Calculated properties

Calculations on Sc-substituted InGaZnO4 (R3m, 25% of the Ga sublattice, 3.1×10²¹ cm⁻³) (crystalline, Ga and Zn in distinct layers, ordered neutral dopants, lattice constants fixed at pristine r2SCAN values, SOC neglected) with TASK on r²SCAN geometries (remark: not checked against measurements) yield a centroid of the Sc d resonance in the conduction band with respect to the VBM of 6.10 eV, a lowest energy of the scandium d level in the conduction band, referenced to the top of the valence band of 5.75 eV, an upper edge of the Sc d level in the conduction band relative to the VBM of 6.48 eV, a filling fraction of the Sc d band within the conduction band of 0.0 % and a degree of localisation on Sc of the Sc d level in the conduction band of 72 %.